{"compound": "bilayer of WSSe (S-W-Se from the bottom) on MoSSe (S-Mo-Se from the bottom) in AbA AbA stacking", "system": "anion positions in capital letters, lowest plane first, strained to remove the lattice mismatch", "method": "r2SCAN+rVV10", "remark": "not checked against measurements", "total energy referenced to the AbA BcB-stacked structure [meV per unit cell]": 70.18, "interlayer gap Δz between the interfacial atomic planes [Å]": 3.792, "electrostatic potential step Δφ across the slab (vacuum above minus below) [mV]": 1424.3}